Simulation summary

When the band of the O-H stretch of hydrogen-bonded OH bonded to Si (one mode per cell) at the reacting site after the step O-H* + MoCl5 → O-MoCl4* + HCl on low-cristobalite SiO<sub>2</sub>(101) (single-silanol coverage: 4.9 nm⁻²) (cell area 1.6 nm²) is calculated with rev-vdW-DF2 (remark: not checked against measurements; the product may have lower forms), the infrared intensity (per cell, field normal to the surface) is 67 km/mol.